DFT results

According to r2SCAN+rVV10, a C atom (bonded to N and 3 C; one of 2 alike) of intact adsorbed SiH2(NHtBu)2 on clean Ru(0001) (at a coverage of 0.63/nm²) (remark: at best metastable, as a reacted form is lower) has a d_C-N of 1.46 Å, a d_min(C–C) of 1.53 Å, a d_max(C–C) of 1.54 Å and a vertical distance above the highest heavy atom of the adsorbate-free surface of 4.0 Å.